Compound; Space group; Functional; Result
orthorhombic Ga4In12O15Rh2; Pmn21, orthorhombic; r2SCAN; "n(In 5s) per atom summed over filled states 0.9; In 5s-band center vs. VBM (occupied states) -4.56 eV; n(In 5p) per atom summed over filled states 1.2; In 5p-band center vs. VBM (occupied states) -3.12 eV; n(Ga 4s) per atom summed over filled states 0.5; Ga 4s-band center vs. VBM (occupied states) -6.81 eV"
trigonal Mg7Zn2; P-3m1, trigonal; r2SCAN; "n(Zn 3d) per atom summed over filled states 10; centroid of the occupied Zn 3d PDOS (EF = 0) -7.58 eV"